formula & case & theory & remark & result \\
\hline
restructured form of adsorbate-free C54-TiSi$_{2}$(001) after adsorbing 23.0 O per nm² & lateral cell area of 1.57 nm² & r2SCAN+rVV10 & a rebuilt layer, which a real surface needn't reach & average Bader charge before modification on lifted surface Ti bonded to 4 added O 1.29 e; Bader charge after modification (mean), lifted surface Ti bonded to 4 added O 2.24 e; mean bond length before surface treatment for the retained back bonds to silicon of a lifted surface titanium atom binding 4 added O 2.698 Å; average length of the remaining back bonds to Si on the modified surface, for lifted surface Ti binding 4 added O 2.583 Å \\
HF/α-Al$_{2}$O$_{3}$(0001) adsorption system (7.3 molecules nm⁻², initially clean surface) & lateral cell area of 1.37 nm² & r2SCAN+rVV10 & a rebuilt layer, which a real surface needn't reach & average Bader charge before modification on lifted surface O bonded to 1 added H -1.71 e; Bader charge after modification (mean), lifted surface O bonded to 1 added H -1.47 e \\
(010)-oriented NiSi (Pnma axes, b shortest) with 28.3 oxygen atoms per square nanometer adsorbed on its previously bare surface & lateral cell area of 1.13 nm² & r2SCAN+rVV10 & a rebuilt layer, which a real surface needn't reach; r2SCAN+rVV10's magnetism here may be an artefact; the starting surface has a lower form & pre-modification mean Bader charge of surface Si that becomes bonded to 4 added O 0.28 e; avg. Bader partial charge, surface Si carrying 4 added O, after modification 3.35 e \\
4H-SiC(0001):H (1 ML H on the top Si layer) after substitution of 6.1 H nm⁻² by I & lateral cell area of 0.98 nm² & r2SCAN+rVV10 & on the hexagonally stacked one of this polytype's two terraces & pre-modification mean Bader charge of surface Si that becomes bonded to 1 added I 2.87 e; avg. Bader partial charge, surface Si carrying 1 added I, after modification 2.70 e; mean interatomic distance, prior to modification, along the Si–C back bonds that stay intact, for surface Si binding 1 added I 1.879 Å; average backbond length to C after the modification for surface Si bound to 1 of the added I (intact backbonds only) 1.880 Å \\